First-principles data

At the r2SCAN level, a regular Zn-O bond near the interface of amorphous SiO2 on amorphous InGaZnO4 (0.6 Å into the amorphous SiO2 from interface 1, total charge 0, reaction: Zn-O + HCl → Zn-Cl + H-O) (remark: one path at one site in one model; not checked against measurements) shows a forward barrier of 2.57 eV, a reverse barrier of 0.36 eV and a reaction energy (final less initial state) of 2.21 eV.
According to r2SCAN, a Si dangling bond (backed by two O and one Si) near the interface of SiO2 on Si(110) (1.4 Å into the amorphous SiO2 from interface 1, total charge 0, reaction: Si-H + H2O → Si-OH + H2) (remark: one path at one site in one model; not checked against measurements) has a forward barrier of 1.66 eV.
At the HISS level, a threefold-coordinated Si atom with one dangling bond and three N neighbours, near the interface between Si3N4 and the polar faces of GaN (5.1 Å into the amorphous Si3N4 from interface 2, the N face, (000-1), of GaN against Si3N4, total charge +1, reaction: Si-H + H on an anion → bare Si + H2) (remark: one path at one site in one model; the H2 is bound to the site; not checked against measurements) shows a forward barrier of 2.26 eV, a reverse barrier of 0.15 eV and a reaction energy (final less initial state) of 2.11 eV.
At the r2SCAN+rVV10 level, a regular As-As bond near the interface of Al2O3 on As-terminated GaAs(001) (1.0 Å into the GaAs from interface 1, the upper As-terminated (001) face of GaAs against Al2O3, total charge 0, reaction: As-As + H2O → As-OH + H-As) (remark: one path at one site in one model; an end point may not be fully relaxed; more than one step, with one saddle converged; not checked against measurements) shows a forward barrier of 1.63 eV and a reverse barrier of 0.37 eV.
At the HISS level, a Si dangling bond (backed by two Si and one O) near the interface of SiO2 on Si0.75Ge0.25(001) strained to Si (0.7 Å into the Si0.75Ge0.25 from interface 2, total charge +1, reaction: among the atoms of Si-H + H on an anion, a step that breaks O-H and forms H-H) (remark: one path at one site in one model; a more direct path may be much lower; the H2 is bound to the site; the same calculation in HSE06 missed its lab check) shows a forward barrier of 0.26 eV and a reverse barrier of 0.08 eV.
At the r2SCAN level, Si dangling bond with two Si and one O back bonds near the interface of Si(001) with a HfO2/SiO2 stack (0.5 Å into the Si from interface 4, the lower (001) face of Si against SiO2, total charge 0, reaction: Si-H + HCl → Si-Cl + H2) (remark: one path at one site in one model; not checked against measurements) shows a forward barrier of 0.95 eV, a reverse barrier of 1.26 eV and a reaction energy (final less initial state) of -0.31 eV.
At the HISS level, a Si dangling bond (three O back bonds) near the interface of SiO2 with the polar faces of 4H-SiC (4.6 Å into the amorphous SiO2 from interface 1, the Si face, (0001), of 4H-SiC against SiO2, total charge 0, reaction: Si• + HF → Si-F + H) (remark: one path at one site in one model; the released atom ends up bonded, not free; an end point may not be fully relaxed; more than one step, with one saddle converged; the reactants have a lower arrangement; not checked against measurements) shows a forward barrier of 1.02 eV.
At the HSE06 level, host-network oxygen near the interface of a-InGa3Zn2O8 covered by a-HfO2 (2.0 Å into the amorphous HfO2 from interface 2, total charge +1, reaction: O-H → H on another O, sought towards the channel's middle) (remark: one path at one site in one model; not checked against measurements) shows a forward barrier of 1.02 eV, a reverse barrier of 0.53 eV and a reaction energy (final less initial state) of 0.49 eV.
At the HISS level, a regular O atom near the interface of amorphous HfO2 on amorphous InGaZn4O7 (0.9 Å into the amorphous InGaZn4O7 from interface 2, total charge +1, reaction: O-H → H on another O, sought towards the channel's middle) (remark: one path at one site in one model; not checked against measurements) shows a forward barrier of 0.15 eV, a reverse barrier of 0.35 eV and a reaction energy (final less initial state) of -0.20 eV.
According to HSE06, a Si dangling bond (backed by three Si, a centre of the Pb family) near the interface of (001) silicon with a Si4O5N2 overlayer (0.9 Å into the Si from interface 1, total charge +1, reaction: among the atoms of Si-H + H in a bond of the channel, a step that breaks Si-H and Si-H and forms Si-Si and H-H) (remark: one path at one site in one model; a more direct path may be much lower; the H2 is bound to the site; this method missed its lab check) has a forward barrier of 1.00 eV.
At the r2SCAN level, near-interface oxygen vacancy in a-Al2O3/a-InGa3Zn2O8 (0.7 Å into the amorphous Al2O3 from interface 1, total charge +1, reaction: H in the O vacancy → the vacancy + H on a nearby anion) (remark: one path at one site in one model; not checked against measurements) shows a forward barrier of 2.60 eV, a reverse barrier of 0.17 eV and a reaction energy (final less initial state) of 2.43 eV.
At the r2SCAN+rVV10 level, a Si dangling bond (backed by two Ge and one Si) near the interface of HfO2/SiO2 on Si0.75Ge0.25(001) strained to Si (0.6 Å into the Si0.75Ge0.25 from interface 4, the lower (001) face of Si0.75Ge0.25 against SiO2, total charge 0, reaction: Si• + HF → Si-F + H) (remark: one path at one site in one model; a route with other bond changes is lower; the released atom ends up bonded, not free; not checked against measurements) shows a forward barrier of 1.56 eV and a reverse barrier of 1.66 eV.